DFT results

## ScRh6P4(20-21) slab in #174
RPBE results
RPBE activation energy for CO* dissociation: 2.36 eV
DFT-RPBE CO dissociation barrier starting from the gas-phase molecule: 0.53 eV
RPBE dissociative adsorption energy of CO (adjacent fragments): 0.14 eV
CO dissociation TS energy (RPBE): 0.53 eV
RPBE molecular adsorption energy of CO: -1.83 eV